formula & space group & system & method & result & experiment \\
\hline
ordered CuSe0.75S0.25 & Pmn21 & - & DFT-r2SCAN & volume 19 Å³/atom & - \\
TiTa2Ru3 & P4/mmm & Ru-99 Moessbauer spectrometry & DFT-r2SCAN & average Mössbauer isomer shift (IS) referenced to ruthenium metal 0.01 mm/s & - \\
RbScGeSe3 & P21/m & - & r2SCAN+rVV10 & compression modulus 30 GPa & - \\
La2RhGe2 & C2/m & - & DFT-r2SCAN & mean Bader charge on lanthanum atoms 1.41 e; mean Bader charge on rhodium atoms -1.09 e; mean Bader charge on germanium atoms -0.87 e & - \\
KH2PO4 & P21/c & - & r2SCAN with spin–orbit coupling & E_g (r2SCAN+SOC) 6.19 eV & KH2PO4 (I-42d): band gap = 6.95 eV (298 K) \\
AuAt & C2/m & - & r2SCAN with spin–orbit coupling & E_g (r2SCAN+SOC) 0.59 eV & - \\
V12CuAl3 & Pmmm & - & DFT-r2SCAN & N(E_F) 1.14 per eV per atom & - \\
CuInPuS3 & Cmcm & - & r2SCAN shifted to the HSE06 gap & long-wavelength index of refraction 3.16; ε_inf 10.0; refractive index n (λ = 589 nm) 2.72; Δn (long-wavelength limit) 0.541; birefringence (λ = 589 nm) 0.794; absorption threshold for vertical transitions at α = 1 μm⁻¹ 1.29 eV & - \\
Ca2Sc4As3O2 & I4/mmm & - & DFT-r2SCAN & Fermi-level DOS projected onto Ca 3d orbitals (per eV per Ca atom) 0.20; Fermi-level DOS projected onto Sc 3d orbitals (per eV per Sc atom) 0.84; Fermi-level DOS projected onto As 4s orbitals (per eV per As atom) 0.003; Fermi-level DOS projected onto As 4p orbitals (per eV per As atom) 0.048; Fermi-level DOS projected onto O 2p orbitals (per eV per O atom) 0.048 & - \\
Y2Ni3CuAl4 & P-4m2 & - & DFT-r2SCAN & real part ε_1 of the complex permittivity for 633 nm light -8.9; ε_2 at 633 nm 13 & - \\
TlBa2Cr2F11 & I4/mmm & - & r2SCAN+U & energy offset ΔE to the next same-spin valence band 0.00 eV & - \\
CaSbO2At & Cmcm & - & DFT-r2SCAN & number of electrons in occupied 5s states per Sb atom 1.6; mean energy of the filled antimony 5s states measured from the valence band edge -6.91 eV; number of electrons in occupied 5p states per Sb atom 1.6; mean energy of the filled antimony 5p states measured from the valence band edge -4.29 eV; number of electrons in occupied 2p states per O atom 5.1; mean energy of the filled oxygen 2p states measured from the valence band edge -3.85 eV & - \\